- amorphous InGaZnO4, Ga atom (bonded to 5 O; 2.99 Å from the defect) at an O vacancy (charge 0; the missing O was bonded to 2 Ga and 1 Zn; nearest metals Ga at 1.1 Å, Zn at 2.1 Å, Ga at 2.8 Å, Ga at 3.0 Å and Ga at 3.2 Å): HSE06 on r²SCAN geometries (remark: such values missed their lab check; a learned potential made the glass) quadrupole coupling C_Q of ⁷¹Ga -16.3 MHz